Crystal, Case, Theory, Remark, Result
substitutional Ti at a lattice site 4.0 Å below the ferromagnetic Co(0001) surface, -, BEEF-vdW on rescaled rev-vdW-DF2 geometries, the same calculation in rev-vdW-DF2 missed its lab check on pure metals, "ΔE for host + Ti(s) → host with Ti replacing one Co + Co(s, ferromagnetic) -0.51 eV"
Cu in place of one Zr atom 1.1 Å below the Si-terminated ZrSi2(021) surface, axes c < a < b, rev-vdW-DF2, this method missed its lab check on pure metals, energy to replace one zirconium atom with copper using the elemental solids as reservoirs 3.05 eV; energy of the impurity at this site relative to the same kind of site 4.6 Å deep (negative means more stable here) -0.83 eV
Si in place of one Co atom 3.8 Å below the Si-terminated CoSi2(111) surface, -, r2SCAN+rVV10 on rescaled rev-vdW-DF2 geometries, the same calculation in rev-vdW-DF2 missed its lab check on pure metals; the thin clean slab is slightly more stable with its upper planes slid, "ΔE for host + Si(s) → host with Si replacing one Co + Co(s, ferromagnetic) 1.70 eV"
Ru_Al defect 2.1 Å beneath the Al/Co-terminated (110) surface of CoAl, -, r2SCAN+rVV10 on rescaled rev-vdW-DF2 geometries, "the same calculation in rev-vdW-DF2 missed its lab check on pure metals; the slab may have a lower magnetic state; magnetic, but relaxed without spin", energy to replace one aluminum atom with ruthenium using the elemental solids as reservoirs 2.58 eV
"Pt_Rh in RhSi(011) (structure type MnP, Si termination, depth 0.5 Å)", b < a < c setting, RPBE on rescaled rev-vdW-DF2 geometries, the same calculation in rev-vdW-DF2 missed its lab check on pure metals, energy to replace one rhodium atom with platinum using the elemental solids as reservoirs -0.08 eV; energy of the impurity at this site relative to the same kind of site 3.3 Å deep (negative means more stable here) -0.20 eV
Ag in place of one Al atom 2.5 Å below the Al/Sc-terminated Al3Sc(111) surface, -, r2SCAN+rVV10 on rescaled rev-vdW-DF2 geometries, the same calculation in rev-vdW-DF2 missed its lab check on pure metals, energy to replace one aluminum atom with silver using the elemental solids as reservoirs 0.55 eV; energy of the impurity at this site relative to the same kind of site 4.9 Å deep (negative means more stable here) 0.16 eV
Pt in place of one Ta atom 1.2 Å below the Si-terminated TaSi2(10-12) surface, -, RPBE on rescaled rev-vdW-DF2 geometries, the same calculation in rev-vdW-DF2 missed its lab check on pure metals, energy to replace one tantalum atom with platinum using the elemental solids as reservoirs 0.16 eV; energy of the impurity at this site relative to the same kind of site 4.2 Å deep (negative means more stable here) -1.44 eV
substitutional F at the Si site 3.0 Å below the Co/Si-terminated CoSi(100) surface, F displaced from the lattice site after relaxation, r2SCAN+rVV10 on rescaled rev-vdW-DF2 geometries, the same calculation in rev-vdW-DF2 missed its lab check on pure metals; the slab may have a lower magnetic state; the clean slab may be magnetic, "substitution energy ΔE_sub (F source: HF gas minus 0.5 H2, Si sink: solid Si) 4.23 eV"
"C-substituted C54-TiSi2(111) (Si-terminated, one Si → C, site depth 4.4 Å)", "shortest axis a, longest axis c, carbon relaxes out of the lattice site", rev-vdW-DF2, this method missed its lab check on pure metals; the clean surface is partly reconstructed, "C-on-Si formation energy E_form (chemical potentials: gas-phase CH4 − 2 H2 for C, elemental solid for Si) 3.87 eV"
S_Pd in the outermost atomic layer of Pd(111), -, rev-vdW-DF2, this method missed its lab check on pure metals, "E_sub (S from H2S(g) − H2(g), Pd to Pd(s)) -1.05 eV; energy of the impurity at this site relative to the same kind of site 4.5 Å deep (negative means more stable here) -0.99 eV"
"Ru-doped Rh(110) (one substitutional dopant, site 4.0 Å below the surface)", -, rev-vdW-DF2, this method missed its lab check on pure metals, energy to replace one rhodium atom with ruthenium using the elemental solids as reservoirs 0.00 eV; energy of the impurity at this site relative to the same kind of site 5.2 Å deep (negative means more stable here) -0.02 eV
amorphous TiSi with one Ti atom replaced by Sn, averaged over sites, RPBE on r2SCAN geometries, not checked against measurements; a learned potential made the glass, site-substitution energy against elemental bulk Sn and Ti 1.85 eV